First-principles data

DFT-PBEsol gives ScInCd2Al2O8 (space group Pm) a calculated band-gap energy of 1.49 eV.
DFT-PBE predicts that HfP (space group Fm-3m) has a density ρ of 9.711 g/cc, an avg. NN distance rNN of 2.616 angstrom, a unit cell dimension a of 5.233 angstrom and a P-site bond length averaged over the 6 nearest neighbours of 2.616 angstrom. As measured, HfP (P63/mmc) has a density of 9.78 g/cm³ (X-ray).
PET-MAD-S 1.6 (machine-learned potential) gives InSc₆YN₈ (space group No. 12) (P = 9 GPa) an atomic volume of 11.4 Å^3/atom.
DFT-PBEsol gives NbTiC₂ (space group No. 123) (+4.5% (001) biaxial strain) a strain perpendicular to the (001) plane of -1.690 %.
MACE-MPA-0 (machine-learned potential) gives WCrO4 (space group Cmmm) (+0.5% uniaxial strain along [001]) (remark: doubtful: it relaxed to a cell whose proportions differ from the given one's by over 8%) a strain energy Es of 0.275 meV per atom and an axial stress under uniaxial loading (tensile positive) of 1.555 GPa.
DFT-PBEsol gives Pt₂VSi₃ (space group No. 26) (+2.4% (001) biaxial strain) a calculated band-gap energy of 0.00 eV.
PW91 gives Ni₃Pt₃Fe₂ (space group No. 99) a mean density of states in a window of roughly ±0.2 eV centred on EF of 0.885 states/eV per atom, a spin polarization near EF of -53.96 % and a maximum spin magnetic moment on a single atom of 3.017 μ_B.
DFT-r2SCAN predicts that TaZrSi₂ (space group No. 123) has a density ρ of 7.520 g/cc, an avg. NN distance rNN of 2.617 angstrom, a unit cell dimension a of 3.722 angstrom, a c-axis lattice parameter of 5.235 angstrom and a Zr-site bond length averaged over the 6 nearest neighbours of 2.627 angstrom.
DFT-PBEsol predicts that FeMnMo₄B₄ (space group No. 83) (+3% (001) biaxial strain) has a unit cell dimension a of 5.895 angstrom, a c-axis lattice parameter of 3.066 angstrom, a density ρ of 8.382 g/cc, an avg. NN distance rNN of 2.155 angstrom, a minimum first-shell distance around Fe of 2.386 angstrom and a distance from iron to the furthest atom in its first coordination sphere of 2.386 angstrom.
DFT-PBE gives YScO3 (space group P3m1) an E_form of -3.47 eV/atom.
vdW-DF gives GaBN₂ (space group No. 25) (remark: doubtful) a mh* (harmonic average over directions) of 0.745 mₑ.
rVV10 predicts that a free-standing 2D crystal of SnGeBi₄Se₈ (under an in-plane biaxial strain of +2.4%) (remark: doubtful: the k-mesh, or the interpolation on it, may be too coarse) has an electron work function of 5.76 eV.
MACE-MPA-0 (machine-learned potential) gives NbHfSr₂O₆ (space group No. 123) an E_form of -3.20 eV/atom.
PBE+D3 predicts that Sn₂GeSi₃N₈ (space group No. 6) (-3.6% uniaxial deformation along [001]) has an average electron effective mass of 0.33 mₑ.
CHGNet 0.3.0 (machine-learned potential) predicts that GaB₂P₃ (space group No. 36) (+1.2% (100) biaxial strain) has a strain energy Es of 1.899 meV per atom and an average in-plane normal stress (+ tensile, − compressive) of 1.604 GPa.
non-SCC DFTB (tight binding) gives 2H-SiC (space group No. 186) (starting from the wurtzite structure) an energy relative to the P3m1 phase of 9.37 meV per atom.